Calculated properties

Ge(100)-(2×1) passivated with one Cl per dimer atom, in which 3.1 Cl/nm² have been swapped for F, 1.28 nm^2 surface supercell / r2SCAN+rVV10 (remark: from a provisional projection) / mean ICOHP for F-Ge pairs where the added F binds to 1 Ge: -7.05 eV / avg. F-Ge bond order from ICOBI, added F on 1 Ge: 0.70